Simulation summary

crystal & symmetry & method & result \\
\hline
CaCoSi2O6 & C2/c & r2SCAN+rVV10 & ΔE$_{f}$ -2.82 eV/atom \\
triclinic Mg$_{2}$B$_{2}$O$_{5}$ & - & DFT-PBE & net spin moment 0.00 μ_B/atom \\